First-principles data

According to MACE-MPA-0 (machine-learned potential), Nb$_2$Ga$_5$Pd [C222, no. 21] has a VRH shear modulus G of 59.17 GPa, an E$_{Hill}$ of 155.5 GPa, a highest zone-center phonon frequency of the computed cell of 206.5 cm^-1, a ΔE$_{mix}$ vs. I4/mmm NbPd$_3$ and I4/mmm NbGa$_3$ of -27.31 meV/atom, a Hill-averaged Poisson ratio of 0.314 and a v$_L$ (polycrystal) of 5.094 km s⁻¹.
At the Stillinger-Weber (force field) level, CdZn$_4$Se$_2$Te$_3$ [R3m, no. 160] shows a VRH shear modulus G of 26.87 GPa, an E$_{Hill}$ of 70.38 GPa, a single-crystal elastic constant C11 of 99.18 GPa, a single-crystal elastic constant C12 of 44.35 GPa, a single-crystal elastic constant C13 of 40.72 GPa and a single-crystal elastic constant C33 of 104.7 GPa.